First-principles data

[r2SCAN+rVV10] unsupported (112) nanosheet comprising 8 cationic layers of t-Hf0.5Zr0.5O2 (P42/nmc), orientation given in the axes of a 3.6 × 3.6 × 5.2 Å cell, Hf planes alternating with Zr planes, 1 NH3 per surface, in-plane cell area 37 Å² (remark: not checked against measurements; it may have no barrier to the lower form; sensitive to the arrangement of H; only metastable): vacuum-level difference ΔE_vac between the two sides (absolute value) = 0.13 eV
[PBEsol on r2SCAN+rVV10 geometries] (110)-cut slab of B1-AlN (Fm-3m) with 10 cationic layers and vacuum on both sides, cell: 2×2, cell area: 46 Å², HF uptake: 2 per face per cell (remark: not checked against measurements; sensitive to the arrangement of H): vacuum-level difference ΔE_vac between the two sides (absolute value) = 0.00 eV